Calculated properties

When HfSr$_2$S$_4$ (Pbam) is calculated with HSE06 hybrid DFT, the calculated width of the largest electronic gap close to E$_F$ is 2.436 eV and the calculated energy gap between occupied and unoccupied states is 2.436 eV.
When substitutional Cu on the Ir site (14-fold site) in Al$_4$NiIr$_2$Ru (P4mm) (1 in 8) is calculated with HSE03, the electronic density of states near the Fermi level (within about 0.4 eV) is 0.223 states/eV per atom.
We ran r2SCAN meta-GGA on substitutional Cl on the S site (next to 3 Al and 1 Zn) in Al$_5$ZnS$_8$ (F$\bar{4}$3m) (1 in 32) and found that its unit-cell edge length a is 10.04 Å, its avg. dopant–NN distance (4 neighbors) is 2.719 Å and its change in average atomic volume is 0.754 %.
We ran DFT-LDA on a neutral interstitial N atom in Ti$_5$Si (R32) (24-atom cell) and found that its electronic density of states near the Fermi level (within about 0.4 eV) is 1.032 states/eV per atom.
When a neutral F vacancy in KCuF3 (Pm-3m) (40-atom cell, from the pure elements) is calculated with GGA-PBEsol, the defect formation energy is 2.97 eV.
We ran r²SCAN+D3(BJ) on a 2D sheet of GaInSSe (Cm) (1 layer) and found that its calculated E$_{gap}$ is 2.18 eV.
When a sheet of TaW2S3Se3 (Cm) (2 layers) is calculated with DFT-LDA (remark: doubtful), the vacuum work function is 5.47 eV.
We ran HISS on a neutral As monovacancy in TeAsI (C2/m) (36-atom cell) (remark: doubtful) and found that its total spin magnetic moment of the cell is 1 μB.
We ran HSE06 hybrid DFT on the (110) face of Cr$_4$V$_5$ (I4/mmm) (18.4 Å film) (remark: doubtful: it includes the strain energy of another functional's geometry) and found that its surface energy γ is 3.09 J m⁻².
We ran MACE-MPA-0+D3(BJ) (machine-learned potential) on Ba substituting for Cs in CsKCl2F2 (I4mm) (1 in 5) and found that its substitution energy is -4.26 eV.
We ran GGA-PBEsol on In$_4$Ni$_3$ (C2/m) and found that its electronic density of states near the Fermi level (within about 0.2 eV) is 0.545 states/eV per atom.
When Nb$_2$MnGe (Ama2) is calculated with GGA-PBEsol (remark: doubtful), the mass density is 8.812 g/cm³.
We ran HSE06 hybrid DFT on InAl$_3$GaBP$_6$ (Cm) (remark: doubtful: the cell and its end members may not have kept one structure) and found that its formation energy referenced to the Cm phases of GaAl$_4$BP$_6$ and GaIn$_4$BP$_6$ is 21.26 meV/atom.
We ran HSE06 hybrid DFT on MoNb$_2$TaS$_8$ (P1) and found that its electronic density of states near the Fermi level (within about 0.4 eV) is 0.431 states/eV per atom.
When BiBaO$_3$ (P$\bar{1}$) is calculated with r2SCAN meta-GGA, the formation energy per atom is -2.03 eV atom⁻¹.
When PdFeLa$_2$O$_6$ (R$\bar{3}$) is calculated with r2SCAN meta-GGA (remark: not the ground state), the unit-cell edge length a is 5.679 Å and the lattice parameter c is 13.36 Å.
We ran r2SCAN meta-GGA on the (010) surface of Y6Zn5Al (Cmmm) (15.0 Å film) and found that its vacuum work function is 3.58 eV.
When substitutional Al on the As site in Cu$_3$AsTe$_4$ (Pmn2$_1$) (1 in 4) is calculated with GGA-PBEsol, the electronic density of states near the Fermi level (within about 0.4 eV) is 0.427 states/eV per atom.
When Bi$_5$SbSe$_2$Te$_7$ (P1) is calculated with r²SCAN+D3(BJ), the unit-cell edge length a is 4.311 Å, the b is 11.42 Å and the lattice parameter c is 11.50 Å.
When 1T'-TaTe$_2$ is calculated with M06-SX, the electronic density of states near the Fermi level (within about 0.4 eV) is 0.253 states/eV per atom.
We ran r²SCAN+rVV10 on Pb$_2$CsF$_5$ (I4/mmm) and found that its hole conductivity effective mass (directional harmonic mean) is 0.913 mₑ.
When MgSnGeO3 (Cm) is calculated with DFT-LDA (remark: doubtful: the cell and its end members may not have kept one structure), the formation energy referenced to the C2/m phases of MgSn$_2$O$_3$ and MgGe$_2$O$_3$ is 12.49 meV/atom.
We ran HSE12s on a 2D sheet of NbZr$_3$S$_8$ (R$\bar{3}$m) (2 layers) and found that its vacuum work function is 5.48 eV.
When Al$_2$Ga$_2$TeSe$_5$ (P1) is calculated with GGA-PBEsol, the formation energy per atom is -0.61 eV atom⁻¹.
We ran PET-OMat-S (machine-learned potential) on V$_2$MnCa$_2$O$_8$ (C2/m) and found that its polycrystalline shear wave velocity is 3.626 km s⁻¹ and its elastic Debye temperature θ$_D$ is 523.6 K.
When substitutional Ti on the Zr site in Al$_5$Ni$_2$Zr (I4/mmm) (1 in 5) is calculated with r2SCAN meta-GGA, the unit-cell edge length a is 3.981 Å, the lattice parameter c is 14.45 Å, the avg. dopant–NN distance (12 neighbors) is 2.854 Å and the change in average atomic volume is -1.074 %.
We ran GGA-PBEsol on LaCO (C2/m) and found that its cell volume per atom is 16.8 Å³ per atom.
We ran r2SCAN meta-GGA on the (110) face of chalcopyrite CdSiSb$_2$ (6.7 Å film) and found that its IP is 4.99 eV.
When AlInZr$_2$ (I$\bar{4}$m2) is calculated with HSE06 hybrid DFT, the electronic density of states near the Fermi level (within about 0.4 eV) is 0.386 states/eV per atom.
When the (100) face of PtCuSrGe$_2$ (I$\bar{4}$m2) (6.4 Å film) is calculated with PET-OMAD-S (machine-learned potential), the surface energy γ is 0.92 J m⁻².
We ran GGA-PBEsol on Fe substituting for Cu in 2H-CuAlO2 (P63/mmc) (1 in 8) and found that its total spin magnetic moment of the cell is 3 μB and its maximum spin magnetic moment on a single atom is 2.616 μB.
We ran r2SCAN meta-GGA on substitutional As on the P site (8-fold site) in Rh$_4$Y$_2$MgP$_3$ (C222) (1 in 9) and found that its unit-cell edge length a is 5.545 Å, its b is 5.546 Å, its lattice parameter c is 10.74 Å, its avg. dopant–NN distance (8 neighbors) is 2.723 Å and its change in average atomic volume is 0.831 %.